| Crystal | System | Method | Remark | Result |
|---|---|---|---|---|
| gaseous Hf(NMe2)4(NMe3) | - | PBE0-D3(BJ) | - | shortest Hf-N distance (centre to ligand) 2.058 Å; longest Hf-N distance (centre to ligand) 2.636 Å; intrinsic atomic orbital charge on the central Hf 1.36 e; Bader charge on the central Hf 2.48 e |
| gaseous Hf(NMe2)2(OEt)⁺ | singlet, cation of: bis(dimethylamido)(ethoxo)hafnium | ωB97X-D3(BJ) | - | shortest Hf-N distance (center to ligand) 1.969 Å; longest Hf-N distance (center to ligand) 1.989 Å; Hf-O distance 1.881 Å; N-Hf-N angle 112 degrees; smallest N-Hf-O angle 110 degrees; largest N-Hf-O angle 113 degrees |
| gaseous Hf(NMe2)4(OH2) | - | PBE0-D3(BJ) | a species has a lower, rearranged form | shortest Hf-N distance (centre to ligand) 2.046 Å; longest Hf-N distance (centre to ligand) 2.089 Å; Hf-O distance (centre to ligand) 2.549 Å; intrinsic atomic orbital charge on the central Hf 1.40 e; Bader charge on the central Hf 2.49 e |
| gaseous Hf(NMe2)3(OH)⁻ | doublet, anion of: tris(dimethylamido)(hydroxo)hafnium | ωB97X-D3(BJ) | more diffuse functions might bind the anion more; the ion is at best metastable | shortest Hf-N distance (center to ligand) 2.089 Å; longest Hf-N distance (center to ligand) 2.099 Å; Hf-O distance 2.011 Å; smallest N-Hf-N angle 98 degrees; largest N-Hf-N angle 110 degrees; smallest N-Hf-O angle 98 degrees |
| gaseous Hf(NMe2)2(OH)⁺ | singlet, cation of: bis(dimethylamido)(hydroxo)hafnium | ωB97X-D3(BJ) | - | shortest Hf-N distance (center to ligand) 1.964 Å; longest Hf-N distance (center to ligand) 1.983 Å; Hf-O distance 1.896 Å; N-Hf-N angle 112 degrees; smallest N-Hf-O angle 111 degrees; largest N-Hf-O angle 115 degrees |
| gaseous Hf(NMe2)3(NEtMe) | name: tris(dimethylamido)(ethylmethylamido)hafnium | ωB97X-D3(BJ) | - | shortest Hf-N distance (center to ligand) 2.046 Å; longest Hf-N distance (center to ligand) 2.053 Å; smallest N-Hf-N angle 107 degrees; largest N-Hf-N angle 113 degrees |
| gaseous Hf(NCO)(NMe2)3 | - | PBE0-D3(BJ) | - | shortest Hf-N distance (centre to ligand) 2.014 Å; longest Hf-N distance (centre to ligand) 2.074 Å; intrinsic atomic orbital charge on the central Hf 1.39 e; Bader charge on the central Hf 2.47 e |
| gaseous Hf(NMe2)2(OiPr)⁺ | singlet, cation of: bis(dimethylamido)(isopropoxo)hafnium | ωB97X-D3(BJ) | - | shortest Hf-N distance (center to ligand) 1.970 Å; longest Hf-N distance (center to ligand) 1.991 Å; Hf-O distance 1.878 Å; N-Hf-N angle 112 degrees; smallest N-Hf-O angle 110 degrees; largest N-Hf-O angle 114 degrees |
| gaseous Hf(NMe2)4(NH3) | - | PBE0-D3(BJ) | - | shortest Hf-N distance (centre to ligand) 2.055 Å; longest Hf-N distance (centre to ligand) 2.517 Å; intrinsic atomic orbital charge on the central Hf 1.36 e; Bader charge on the central Hf 2.49 e |
| gaseous Hf(NEt2)3 | name: tris(diethylamido)hafnium | ωB97X-D3(BJ) | - | shortest Hf-N distance (center to ligand) 2.036 Å; longest Hf-N distance (center to ligand) 2.054 Å; smallest N-Hf-N angle 109 degrees; largest N-Hf-N angle 118 degrees |
| gaseous Hf(NH2)(NMe2)2 | name: amidobis(dimethylamido)hafnium | ωB97X-D3(BJ) | - | shortest Hf-N distance (center to ligand) 2.034 Å; longest Hf-N distance (center to ligand) 2.053 Å; smallest N-Hf-N angle 119 degrees; largest N-Hf-N angle 122 degrees |
| gaseous Hf(NMe2)3(NSi2H6) | NSi2H6: disilylamido | PBE0-D3(BJ) | - | shortest Hf-N distance (centre to ligand) 2.018 Å; longest Hf-N distance (centre to ligand) 2.088 Å; intrinsic atomic orbital charge on the central Hf 1.38 e; Bader charge on the central Hf 2.45 e |